RPBE//rev-vdW-DF2 gives the reaction Ru(acac)2(CO)2* → Ru(acac)2(CO)* + CO* on Ru(0001) precovered with 5.7 NH per nm² (1.59 nm² cell, acac: acetylacetonate) a transition-state energy relative to that on the clean surface, both referenced to the gas phase of 0.92 eV.

RPBE//rev-vdW-DF2 predicts that the reaction N2H4* + Br* → NH2NH* + HBr* on Mo(110) precovered with 3.6 Br per nm² (1.12 nm² cell) (remark: the clean surface's value is doubtful) has a transition-state energy relative to that on the clean surface, both referenced to the gas phase of 0.53 eV.